Calculations on gaseous TaCl5(CO) (name: carbonylpentachlorotantalum) with G0W0@ωB97X-D3(BJ)//ωB97X-D3(BJ) (remark: not checked against measurements) yield a negative of the energy of occupied level 13 relative to vacuum, counted from the highest, degenerate levels grouped of 25.5 eV and a negative of the energy of occupied level 14 relative to vacuum, counted from the highest, degenerate levels grouped of 37.3 eV.